{"compound": "trigonal LiCdCrF₆", "space_group": "P3̄1c, trigonal", "method": "r2SCAN meta-GGA", "largest spin moment on one atom [μB]": 2.870}
{"compound": "rhombohedral Al₂SeS", "space_group": "R3m, rhombohedral", "method": "r2SCAN+D3(BJ)", "hole mass (harmonic mean over directions) [m_e]": 0.595}
{"compound": "monoclinic ScInAlN₃", "space_group": "Cm, monoclinic", "system": "29% unlike-species pairs, Cm ordering", "method": "DFT (PBE)", "electron effective mass [electron masses]": 0.25}
{"compound": "trigonal Cd₄S₃Se", "space_group": "P3m1, trigonal", "system": "external pressure of 4 GPa", "method": "DFT (PBE)", "change in volume [%]": -6.532}